DFT results

Task: estimate the WC result for Au3Sc (Pmmn).
Answer: elastic Debye temperature 234.2 K

Q: What does r2SCAN+SOC give for B2CRh2Y(100) (I4/mmm) (d_slab = 3.7 Å)?
A: The density of states within about 0.2 eV of the Fermi level is 0.376 states/eV per atom.